Simulation summary

We ran DFT-r2SCAN on triclinic VBa2O2F5 (P-1, triclinic) and found that its nearest neighbours (V–O) is 1.63 Å, its nearest neighbours (V–F) is 1.88 Å and its nearest neighbours (Ba–F) is 2.48 Å.

When hexagonal Sn3Rh2CoMg3 (P-62m, hexagonal) is calculated with DFT-r2SCAN, the quadrupole coupling size (Co) is 88.5 MHz, the highest NQR line (Co) is 19.0 MHz, the field gradient Vzz (Rh) is 1.25 ×10²¹ V/m², the field gradient's asymmetry (Rh) is 0.00, the field gradient Vzz (Sn) is 11.9 ×10²¹ V/m² and the field gradient's asymmetry (Sn) is 0.66.

We ran r²SCAN+rVV10 on orthorhombic NiFr2P2 (Cmcm, orthorhombic) and found that its electron effective mass is 0.67 m_e.

We ran DFT-r2SCAN on monoclinic SmCe5N6 (C2/m, monoclinic) and found that its resistivity times mean free path along worst axis is 20.7 ×10⁻¹⁶ Ω m² and its spin polarisation of current is -56 %.

We ran DFT-r2SCAN on cubic Zn3Zr3C (Fd-3m, cubic) and found that its states at the Fermi level per eV per atom of its element (Zr 4d) is 1.22, its states at the Fermi level per eV per atom of its element (Zn 3d) is 0.017 and its states at the Fermi level per eV per atom of its element (C 2p) is 0.066.

When trigonal Pt2ZnSe3 (P-3m1, trigonal) is calculated with DFT-r2SCAN, the plasma frequency is 1.70 eV, the rms Fermi velocity is 4.78 ×10⁵ m/s, the resistivity times mean free path is 90.6 ×10⁻¹⁶ Ω m², the lowest plasma frequency is 1.27 eV, the highest plasma frequency is 1.88 eV and the resistivity times mean free path along best axis is 76.3 ×10⁻¹⁶ Ω m².

We ran r²SCAN+rVV10 on triclinic Nb2AgF12 (P-1, triclinic) and found that its mean Bader charge (Ag) is 1.37 e, its mean Bader charge (Nb) is 3.15 e and its mean Bader charge (F) is -0.64 e.

When tetragonal PdCa3Ba (I4mm, tetragonal) is calculated with r²SCAN+rVV10, the resistivity times mean free path along worst axis is 40.1 ×10⁻¹⁶ Ω m² and the spin polarisation of current is -7 %.

We ran r²SCAN+U+rVV10 on CsPbVBr6 (C2) and found that its nearest neighbours (V–Br) is 2.56 Å, its nearest neighbours (Pb–Br) is 3.00 Å and its nearest neighbours (Cs–Br) is 3.55 Å.

When orthorhombic SnPt4La6 (Cmcm, orthorhombic) is calculated with DFT-r2SCAN, the electrons per atom (filled shells, Sn 5s) is 1.4, the band centre from the Fermi level (filled shells, Sn 5s) is -6.88 eV, the electrons per atom (filled shells, Sn 5p) is 3.0 and the band centre from the Fermi level (filled shells, Sn 5p) is -1.39 eV.

We ran DFT-r2SCAN on triclinic copper(II) hexafluorosilicate (P-1, triclinic) and found that its elastic constant (C11) is 85.9 GPa, its elastic constant (C12) is 1.4 GPa, its elastic constant (C13) is 37.4 GPa, its elastic constant (C22) is 63.7 GPa, its elastic constant (C23) is 34.8 GPa and its elastic constant (C33) is 125 GPa.

We ran r²SCAN+rVV10 on rhombohedral URbTeSe (R3m, rhombohedral) and found that its electron density of states mass is 0.85 m_e, its effective density of conduction states at 300 K is 2e+19 per cm³, its distance to the next conduction band of its spin is 0.79 eV, its distance to the conduction bottom of the other spin is 0.49 eV, its hole mass is 1.8 m_e and its hole density of states mass is 5.0 m_e.

When orthorhombic MoTaTi2 (Immm, orthorhombic) is calculated with DFT-r2SCAN, the colour CIELAB (L*) is 78, the colour CIELAB (a*) is 2, the colour CIELAB (b*) is 3 and the colour CIELAB (C*) is 4.

We ran DFT-r2SCAN on Mg4Au5Al (P4/mmm) and found that its mean Bader charge (Mg) is 1.62 e, its mean Bader charge (Au) is -1.66 e and its mean Bader charge (Al) is 1.82 e.

We ran r²SCAN+rVV10 on trigonal Bi6RhBa2 (P-3m1, trigonal) and found that its electrons per atom (filled shells, Bi 6p) is 3.5 and its band centre from the Fermi level (filled shells, Bi 6p) is -2.70 eV.

We ran r²SCAN+rVV10 on NaCl-type tin antimonide and found that its plasma frequency is 8.76 eV, its rms Fermi velocity is 14.6 ×10⁵ m/s and its resistivity times mean free path is 9.84 ×10⁻¹⁶ Ω m².